With HSE06, we obtain for a Ga atom (bonded to 3 N at 1.85 to 1.88 Å; 2.4 Å from the defect's centre; 4.6 Å into the GaN from the interface) (the lower in binding energy of 2 such) at an N vacancy (charge +3; 3.4 Å into the GaN from the interface) in a stack of SiO2 on (1-100) GaN (remark: one small model of the interface) a ground-state intrinsic atomic orbital (IAO) charge on the gallium atom of 0.89 e.